formula  space group  functional  formation energy per atom [eV per atom]
Sc4SiN3  P63/mmc, No. 194  r²SCAN+rVV10  -1.84
ordered ZnSn0.5Si0.5P2  I-4, No. 82  r²SCANh  -0.34
Na2LiSb  F-43m, No. 216  r²SCAN+rVV10  -0.59
Na3CuMo2O8  C2/m, No. 12  DFT (r2SCAN)  -2.00
AsSe2  P21/c, No. 14  r²SCAN+rVV10  -0.10
V4Sb7Se17  P1, No. 1  r²SCAN+D4  -0.50
Sr3PbGa8S16  Fddd, No. 70  DFT (r2SCAN)  -1.24
TiPd6Ge  Fm-3m, No. 225  DFT (r2SCAN)  -0.47
BaAgCuSiSe4  I-4, No. 82  HSEsol  -0.93
Pt5SnP  P4/mmm, No. 123  DFT (r2SCAN)  -0.41
La2O  P4/mmm, No. 123  r²SCAN+rVV10  -2.06
Hf5Ge3  P63/mcm, No. 193  DFT (r2SCAN)  -0.75